Simulation summary

Formula; Space group; System; Theory; Remark; Result
a-SiOCN (11 at.% H, Si40O40N18C10H14 supercell); -; one Ar atom; rev-vdW-DF2 on r²SCAN+rVV10 geometries; "not checked against measurements; the glass is a bond-switching model"; insertion energy at the most favorable site (from the gas phase, negative when bound, median across 5 cells) -0.27 eV
hydroxylated monoclinic ZrO2(-111), with 4.5 bridging OH per nm²; -; "tricarbonyl(trimethylenemethane)ruthenium adsorbed on a full inhibitor layer of bis(dimethylamino)dimethylsilane (bound by SiMe2(NMe2)2 + H* → SiC4H12N* + C2H7N; 2.3 per nm²), less one molecule per cell,, 1.33 nm² cell, gas at 10 Pa"; transition-state theory on rev-vdW-DF2//r²SCAN+rVV10; "not checked against measurements; with estimated vibrations"; log10 of the equilibrium fractional coverage by the intact molecule at 250 °C, ignoring reactions -5.8
amorphous ternary oxide containing indium and gallium in a mole ratio of 3 to 1; -; "In atom (bonded to 6 O; 2.87 Å from the defect) at interstitial H (charge -1; as H on metal; nearest metals Ga at 1.7 Å, In at 1.7 Å, Ga at 2.6 Å, In at 2.9 Å and In at 3.4 Å)"; LAK on r²SCAN geometries; "such values missed their lab check, which had only other elements; a learned potential made the glass; usually not the lowest form at this charge; includes a lasting rearrangement of the glass; the sign means little, as η is near 1"; ¹¹⁵In C_Q 130 MHz
α-aluminum(III) oxide; #167; Al self-interstitial, charge +2, spin 1/2, about C3 symmetry, nucleus: O with 4 Al at 1.83 to 2.01 Å, 2.29 Å from the atom with the most spin, mean of 3 alike; hybrid DFT (HSE06); this charge is never the stable one; "¹⁷O isotropic hyperfine coupling constant -178 MHz; b(¹⁷O) in A∥ = a + 2b -16.9 MHz; ¹⁷O quadrupole coupling constant -1.40 MHz; ηQ 0.29; local spin population from Voronoi analysis 0.120 electrons; Ns↑ − Ns↓ in the atom's PAW sphere 0.019 electrons"
O-terminated TiN(111) with 1 ML O on the sites of the next N layer and H on 1/3 of the O atoms; -; "reaction O-H* + HfCl4 → O-HfCl3* + HCl at a full inhibitor layer of trimethoxy(propyl)silane (bound by Si(nPr)(OMe)3 + H* → SiC5H13O2* + CH4O; 1.8 per nm²), less one molecule per cell,, at a gas pressure of 10 Pa, in a 1.62 nm² simulation cell"; transition-state theory on r²SCAN+rVV10; "not checked against measurements; with estimated vibrations"; "log10 k_des (k_des in s⁻¹) for the gaseous product at 250 °C 11.4; log10 of the fraction of impinging molecules that react at 250 °C 0.0"
free-standing (001)-oriented anatase TiO2 film (I41/amd, 3 cation layers thick); -; zero adsorbate coverage; HSE06 on r²SCAN+rVV10 geometries; "not checked against measurements; the k-mesh can miss a band edge"; "mean IE of the two faces 7.51 eV; mean electron affinity of the two faces 3.82 eV; calculated E_gap (counting any surface states) 3.69 eV"
clean W(110) single-crystal surface; -; ordered monolayer of the sulfonic acid C4H10O3S (R-SO3H → RSO3* + ½ H2, R = butyl), 2-molecule cell, 4.04 molecules/nm²; optB88-vdW on rev-vdW-DF2 geometries; "not checked against measurements; noisy by about 0.05 eV"; work function of the unfunctionalized surface 5.07 eV
bare silicon (001) wafer surface, 2×1 reconstructed; -; "reaction SiH4(g) → SiH3* + H* (dissociative adsorption; SiH3 goes to the P atom and H to the Si atom) at the two atoms of one dimer (bare Si and bare P), 2.36 nm² simulation cell"; r²SCAN+rVV10; this method missed its lab check on barriers; "activation barrier from the adsorbed state 0.24 eV; relative energy of the transition state (zero = separated reactants) 0.15 eV; reverse activation energy 1.70 eV; Ea,overall (largest energy increase from any state to a later one) 0.24 eV"
amorphous HfAl2O5; -; reaction Hf-O + HF → Hf-F + H-O of one molecule with one Hf-O bond, at one 2.23 Å bond picked as typical, with the attacked Hf bonded to 5 O, and the leaving O to 1 Al and 2 Hf at angles of 100° and 140° to the bond; r²SCAN on r²SCAN+rVV10 geometries; "the same calculation in r2SCAN+rVV10 missed its lab check on reaction energies; a learned potential made the glass; other bonds change too; the search is unsure in glasses with a metal; the molecule falls apart with no barrier"; overall reaction energy from the free gas molecule and guest-free glass to the product (negative if downhill) 0.31 eV
S diffusion along the coincidence interface of Cu(111) with β-Si3N4(0001); -; coincidence-site match of 9:1 surface cells, θ = 0°, Si3N4 strain -0.3%, -0.3%; DFT-PBEsol; "the same calculation in r2SCAN missed its lab check; an idealized interface; may depend on the cell's width"; "S interstitial/interstitialcy migration energy, [-101] direction 1.11 eV; S interstitial/interstitialcy migration energy, [1-21] direction 1.11 eV"
clean NiAl(110); -; "surface Ni atom (bonded to 6 Al and 4 Ni, and to O of the adsorbate; 0.2 Å below the adsorbate-free surface's top heavy atom; one of 2 alike) beside reacted O2 (split into 2 × O (on Al and Ni)), surface coverage 1.08 nm⁻²"; r²SCAN ΔSCF on r²SCAN+rVV10 geometries; "its lab check passed, but had no case like this; other products may be lower"; "binding energy Eb of the nickel 2p3/2 level with respect to the Fermi energy after calibration to one experimental line 852.50 eV; Ni 2p3/2 chemical shift referenced to the substrate's own Ni 2p3/2 line -0.38 eV; initial-state component of the Ni 2p3/2 binding energy shift with respect to the substrate line -0.16 eV; Ni 2p3/2 XPS shift due to final-state effects, measured from the substrate's own peak -0.22 eV"
Si40C44H60 model of a-SiC:H at 42 at% H; -; one Xe atom, diffusion bottleneck in a single cell, its center 1.45 Å from the closest atom of the guest-free glass, closest contact d(Xe–H) = 2.53 Å; r²SCAN+rVV10; the glass is a bond-switching model; "jump length across the barrier 7.4 Å; largest net atomic displacement in the glass network on barrier crossing 1.9 Å; ETS − E(shallower site) for that single hop at coarser settings 1.75 eV; barrier height of that single hop above the lower of its two minima, at coarser numerical settings 2.07 eV"
gas-phase ion-pair formation e⁻ + PhCOOH → Ph⁺ + HOCO⁻ + e⁻; -; parent molecule: benzoic acid; B2GP-PLYP-D3(BJ)//ωB97X-D3(BJ); not checked against measurements; thermodynamic energy threshold E_thr at 0 K 11.39 eV
rearranged form of amorphous SiO2 with OH; -; recoil ejection of H from the surface, single recoil event of 7.065 eV, outermost H knocked outward at 0° to the surface normal, 1 H-O bond to the substrate, 1.45 nm² supercell at 0 K; r²SCAN molecular dynamics; a learned potential made the glass; "displacement of H along the outward surface normal after 1.51 fs 0.54 Å; displacement of H along the outward surface normal after 3.28 fs 1.05 Å; displacement of H along the outward surface normal after 6.06 fs 1.55 Å; displacement of H along the outward surface normal after 11.09 fs 2.04 Å; displacement of H along the outward surface normal after 18.79 fs 2.52 Å"
monolayer HfSe2 on a polar monolayer of CuInP2Se6; -; √3×√3 on 1×1 cells, rotated by 30°, the polar layer strained to fit, the polar layer's dipole towards HfSe2, which lies on its side with the Cu; rev-vdW-DF2; not checked against measurements; "vacuum-aligned VBM (upper-side vacuum) -5.665 eV; EC − E_vac,top -5.177 eV"
the reaction CCN* → CN* + C* on Ru(10-15); -; -; optB88-vdW//rev-vdW-DF2; not checked against measurements; ΔE of reaction with adsorbates at infinite separation -0.67 eV
diamond-cubic germanium; #227; Ag on a lattice site, overall spin moment 0 μB when the defect charge is +1, 1 μB when it is 0; hybrid DFT (HSE06); "the spin is unsure; the carrier changes its orbital on the way; such barriers missed their lab check, and real ones can be far lower"; Marcus-theory energy barrier to hole capture, initial charge 0 0.01 eV
the reaction NiI2* → NiI* + I* on Si-terminated NiSi2(111); -; -; harmonic transition-state theory on r²SCAN+rVV10//rev-vdW-DF2; the same calculation in rev-vdW-DF2 missed its lab check on barriers; "base-10 logarithm of the forward reaction rate constant in s⁻¹ at 200 °C 10.7; base-10 logarithm of the forward reaction rate constant in s⁻¹ at 300 °C 11.0; base-10 logarithm of the forward reaction rate constant in s⁻¹ at 400 °C 11.2; log10 of the reverse rate constant in s⁻¹ at 300 °C, per site at unit coverages 6.1"
CuAl2 (θ phase) (211) twin boundary with S on Al sites; -; segregation site: most compressed Al, boundary area per solute atom = 0.74 nm²; DFT (r2SCAN); not checked against measurements; energy change on moving the solute from a substitutional site in bulk CuAl2 to the segregation site -0.02 eV
gas-phase dissociative ionization e⁻ + iPrCp → C5H4 (SMILES [C]1C=CC=C1) + iPr⁺ + 2 e⁻; -; parent molecule: isopropylcyclopentadienyl radical; PBE0-D3(BJ)//ωB97X-D3(BJ); not checked against measurements; thermodynamic energy threshold E_thr at 0 K 11.59 eV
wurtzite Al0.67Sc0.33N alloyed with Y at 16.7% of the cation sites; -; (0001) film, +2% epitaxial strain, one Al24Sc16Y8N48 SQS supercell, single-domain state; r²SCAN+rVV10; -; "clamped-ion piezoelectric constant e33 -0.30 C/m²; ionic contribution to the piezoelectric coefficient e33 3.85 C/m²; clamped-ion C33 314 GPa"
AlHf; #63; antisite Hf on the Al sublattice; LAK + defect scattering theory; not checked against measurements; Tr(Δρ0)/(3c) (c → 0) 30.6 μΩ cm per at.%
monoclinic HfO2; P21/c; Ti on Hf's site next to a vacancy of O, charge +1, spin 1/2, on the O site with 3 Hf at a mean 2.08 Å, about C1 symmetry; PBEsol on HSE06 geometries; -; "spin population summed over all Hf atoms 0.10 electrons; spin population summed over all O atoms 0.16 electrons; spin population summed over all Ti atoms 0.75 electrons"
an O vacancy holding one H in amorphous In-Ga-Zn oxide (In:Ga:Zn = 2:1:2); -; mean over sites; DD-PBE0; "a learned potential made the glass; not checked against measurements; leaves out levels buried in the valence band, so may be too shallow; some of its traps are shallow in r2SCAN, and may ionise in a larger cell"; ε_def − E_CBM (occupied Kohn-Sham level), q = -1 -1.54 eV